DFT results

ordered HfIrCoIn₀.₅Ga₀.₅ (#115) by PET-OMat-S (machine-learned potential) => elastic constant C44 66.22 GPa, Hill-averaged Poisson ratio 0.330, polycrystalline longitudinal sound velocity 4.262 km s⁻¹, transverse wave speed cT in a polycrystalline solid 2.149 km s⁻¹, θD from elastic constants 284.5 K
MgLi₂TiS₄ (#121) by HSE06 hybrid DFT => atomic volume 21.2 Å³/atom